First-principles data

HSE06 gives the point defect Rh_Mg in CdMg3Te4 in P-43m (ordered alloy) a closest rhodium–tellurium distance, charge state +1 of 2.60 Å, a Rh displacement from the ideal lattice site, charge state +1 of 0.01 Å, a closest rhodium–tellurium distance, charge state -1 of 2.68 Å and a Rh displacement from the ideal lattice site, charge state -1 of 0.28 Å.